{"compound": "C3 Ga1 Ge8 Sn6", "space_group": "Cm, monoclinic", "system": "close pair", "method": "DFT (r2SCAN)", "remark": "doubtful", "interaction energy of the pair (negative for attraction) [eV]": 0.059}
{"compound": "Co1 Fe8 Ni2 Pt5", "space_group": "P1, triclinic", "system": "close pair", "method": "EAM (force field)", "interaction energy of the pair (negative for attraction) [eV]": -0.031}
{"compound": "B3 Ca1 N5 P1 Sr4", "space_group": "P4/mmm, tetragonal", "system": "close pair", "method": "SevenNet-0 (machine-learned potential)", "remark": "doubtful: the cells may differ in a second way, such as a distortion that only some of them made, so their differences needn't come from the stated change", "interaction energy of the pair (negative for attraction) [eV]": 1.753}
{"compound": "Ca4Ta4SO13", "space_group": "P1", "system": "close pair", "method": "DFT (r2SCAN)", "remark": "doubtful: the cell isn't fully relaxed", "interaction energy of the pair (negative for attraction) [eV]": -0.540}
{"compound": "Sc4ZnPt7", "space_group": "P1", "system": "close pair", "method": "DFT (PBEsol)", "remark": "doubtful", "interaction energy of the pair (negative for attraction) [eV]": 0.475}
{"compound": "C2 Mo5 N6 Ta6 V1", "space_group": "Cm, monoclinic", "system": "close pair", "method": "HISS", "remark": "doubtful: it includes the strain energy of another functional's geometry", "interaction energy of the pair (negative for attraction) [eV]": -0.907}
{"compound": "Sc2Cu2Hf2AsS7", "space_group": "Pmc21", "system": "far pair", "method": "WC", "remark": "doubtful: it includes the strain energy of another functional's geometry", "interaction energy of the pair (negative for attraction) [eV]": -0.059}
{"compound": "Li2H2Zn2C2SeO7", "space_group": "Pm, monoclinic", "system": "middle pair", "method": "r2SCAN+D4", "interaction energy of the pair (negative for attraction) [eV]": 0.290}
{"compound": "Al7 La4 Ni1 Pd6 Pt2", "space_group": "P-42m, tetragonal", "system": "far pair", "method": "DFT (PBEsol)", "remark": "doubtful", "interaction energy of the pair (negative for attraction) [eV]": -0.085}
{"compound": "Zr2Sc16As6P9S3", "space_group": "P1", "system": "close pair", "method": "PET-OMat-S (machine-learned potential)", "remark": "doubtful: the cells may differ in a second way, such as a distortion that only some of them made, so their differences needn't come from the stated change", "interaction energy of the pair (negative for attraction) [eV]": -0.190}
{"compound": "Ir4 Nb1 Sn7", "space_group": "Immm, orthorhombic", "system": "close pair", "method": "optB88-vdW", "remark": "doubtful: it includes the strain energy of another functional's geometry", "interaction energy of the pair (negative for attraction) [eV]": 0.091}
{"compound": "N4 Ta1 Ti7", "space_group": "Imma, orthorhombic", "system": "middle pair", "method": "DFT (r2SCAN)", "remark": "doubtful", "interaction energy of the pair (negative for attraction) [eV]": 0.060}
{"compound": "Cu5 Ga6 Sc1 Si1", "space_group": "P1, triclinic", "system": "middle pair", "method": "MACE-MPA-0 (machine-learned potential)", "interaction energy of the pair (negative for attraction) [eV]": -0.109}
{"compound": "As3 Cd1 In7 P4 Sb1", "space_group": "P1, triclinic", "system": "middle pair", "method": "r2SCAN+SOC", "remark": "doubtful: it includes the strain energy of another functional's geometry", "interaction energy of the pair (negative for attraction) [eV]": 0.092}
{"compound": "As2 Au2 C4 Ta1 Zr7", "space_group": "P3m1, trigonal", "system": "middle pair", "method": "CHGNet 0.3.0 (machine-learned potential)", "remark": "doubtful: the cell, or its vacuum, may be too small for this result", "interaction energy of the pair (negative for attraction) [eV]": 0.260}
{"compound": "Co4 Ge1 Ta7", "space_group": "Imma, orthorhombic", "system": "far pair", "method": "DFT (PBEsol)", "interaction energy of the pair (negative for attraction) [eV]": 0.012}